Calculated properties

Calculations on interstitial Zr in α-Al2O3 [R-3c] (in the lowest form on its migration path) with DFT (PBEsol) (remark: a rival form or path lies close; not checked against measurements) yield a relaxation volume (charge +2, Fermi level at the valence band top) of 28.1 Å³ and a relaxation volume (charge +2, Fermi level at the conduction band bottom) of 44.5 Å³. Calculations on the reaction Al(Me-amd)(CH3)* → Al(Me-amd)* + CH3* on Ru(10-15) (Me-amd: N,N'-dimethylacetamidinate) with rev-vdW-DF2 yield a Al-C distance in the transition state (breaking bond) of 2.55 Å, a magnitude of the transition state's imaginary frequency (rigid slab) of 78 cm-1, a net Bader charge on the adsorbate in the transition state of 0.83 e and a zero-point correction to the forward barrier of -0.01 eV. With PBEsol on r²SCAN+rVV10 geometries, we obtain for a free-standing (111) film of 5 cation layers cut from cubic (Fm-3m) HfO2 (in-plane lattice relaxed, with areas as cut, bare, held to its symmetry) (remark: not checked against measurements) an energy of the crystal that it was cut from relative to the bulk monoclinic (P21/c) phase of 203.4 meV per cation. With HSE06//r²SCAN+rVV10, we obtain for amorphous InGaZnO4 with 6.9 OH per nm² (remark: one small patch, and a learned potential made the glass; the surface is metastable, as it has a lower form; a thin slab's edges, which may be those of its other face) a valence band maximum relative to the vacuum level of -6.69 eV and a conduction band minimum relative to the vacuum level of -3.65 eV. Calculations on bulk InP (F-43m) in which 1.56% of the indium sites are occupied by cadmium (impurity density 3.1×10²⁰ cm⁻³) (ordered doping with neutral centers, lattice parameters constrained to undoped r2SCAN+rVV10 values, excluding spin-orbit coupling) with r2SCAN meta-GGA (remark: not checked against measurements) yield a shift of the valence band edge on doping (aligned at the host's cores) of 0.053 eV, a spectral weight kept by the valence band edge of 95 %, a share of the valence band edge on Cd of 1.7 %, a shift of the conduction band edge on doping (aligned at the host's cores) of 0.030 eV, a spectral weight kept by the conduction band edge of 99 % and a share of the conduction band edge on Cd of 0.3 %. With HSE06 ΔSCF on r²SCAN+rVV10 geometries, we obtain for a C atom (in C3H8AlO2; bonded to 3 H and C; one of 2 alike) of the adsorbed product of the step O-AlMe(OiPr)* + H2O → O-Al(OH)(OiPr)* + CH4 (earlier: AlMe2(OiPr) monomer binds at O-H and loses Me as CH4) on OH-terminated α-cristobalite SiO2(101) bearing 4.9 single Si–OH groups per square nanometer (surface concentration Γ = 0.61 nm⁻²) (remark: its lab check passed, but had no case like this; the product may have lower forms) a core-level C 1s binding energy (from the vacuum level of the adsorbate-free surface, calibrated to one measured line) of 290.08 eV. Calculations on the etch step PF3(g) → F (on 1 Si) + PF2 (on 1 Si) (PF3 breaking its P-F bond) on clean Si(100)-p(2×2) surface with buckled dimers (supercell cross-section 1.18 nm²) with RPBE//r²SCAN+rVV10 (remark: not checked against measurements; a higher saddle may lie on the way) yield an activation barrier (from the adsorbed state) of 0.59 eV, a transition-state energy (relative to the separated reactants) of 0.35 eV and a reverse barrier of 1.61 eV. With r2SCAN meta-GGA, we obtain for substitutional Be in cubic Ir [Fm-3m, cubic] a relaxation volume (216-site supercell) of -3.9 Å³, a distance from the defect atom to the nearest Ir atom of 2.69 Å and a Bader charge of the Be defect atom of 1.63 e. With rev-vdW-DF2 on r²SCAN+rVV10 geometries, we obtain for one Mo atom on free-standing monolayer 1H-MoSe2 with one Se vacancy in the upper face (remark: not checked against measurements; the top is a crossing of two electronic states; from below, a trap on the path costs more to leave; assumes that the spin changes freely; this method shows no barrier at that structure) a barrier to pass through the sheet from where it lands (from below) of -0.02 eV. Calculations on the reaction C (adatom) + Si (top layer) → C (top layer) + Si (adatom) (an adatom's exchange into the top layer) on clean silicon (001) 2×1 surface under an equibiaxial in-plane strain of +1.5% (periodic surface cell, 2.44 nm²) with RPBE//r²SCAN+rVV10 (remark: not checked against measurements; a bare dimer is flat rather than buckled in some state; on this stretched face a flat dimer may be lower) yield an activation barrier (from the start of the path) of 0.76 eV, a reverse barrier of 1.22 eV and an overall barrier (largest rise from any state to a later one) of 0.80 eV. Calculations on a C atom (bonded to 3 H and C) of intact adsorbed HexSH on Mo(110) with one threefold-site O atom per two top-layer Mo atoms (2×1 periodicity) (surface concentration Γ = 0.89 nm⁻²) with r²SCAN ΔSCF on r²SCAN+rVV10 geometries (remark: its lab check passed, but had no case like this; at best metastable, as a reacted form is lower; the hole is probably overscreened in this small cell) yield a core-level C 1s binding energy (from the Fermi level, calibrated to one measured line) of 284.45 eV. Calculations on the W(110)-mediated dissociation AlH(N(CH3)2)_ad → Al(N(CH3)2)_ad + H_ad with optB88-vdW//rev-vdW-DF2 (remark: the same calculation in rev-vdW-DF2 missed its lab check) yield an activation barrier from the adsorbed reactant of 0.12 eV. Calculations on a neutral N atom interacting with a neutral Ni atom in vacuum (lowest electronic state found, unrestricted calculation) with scalar-relativistic CCSD(T) (remark: unlike r2SCAN's) yield a net number of unpaired spins (1.3 Å apart) of 1 and a net number of unpaired spins (1.4 Å apart) of 1. With ωB97M-V//ωB97X-D3(BJ), we obtain for the gas-phase dissociation B(vinyl)2⁺ → B(vinyl) + C2H3⁺ (remark: not checked against measurements) a dissociation energy at 0 K of 6.31 eV. With r2SCAN meta-GGA, we obtain for interstitial F at the threading edge (a-type) dislocation in GaN [P63mc] (Burgers vector 1/3⟨11-20⟩, line along [0001], glide plane (1-100), core structure: 5/7 ring, one defect per 10.4 Å of line) a distance from F to its nearest atom (at the core, charge +1) of 1.88 Å, a Löwdin charge of F (at the core, charge +1) of -0.41 e, a distance of its best site from the core's centre (charge +1) of 0.8 Å and an excess Voronoi volume of its best site in the clean core (charge +1) of 2.8 %. With rev-vdW-DF2 on r²SCAN+rVV10 geometries, we obtain for one antimony atom on an unsupported 1H-MoSe2 monolayer with two neighbouring columns of selenium removed (remark: not checked against measurements; leaving the opening costs more) a barrier to pass through the sheet from where it lands of 1.43 eV.